Computed values

Formula, Symmetry, Functional, Net magnetic moment [μB/atom]
rhombohedral SbBr3, R-3, r2SCAN+rVV10, 0.00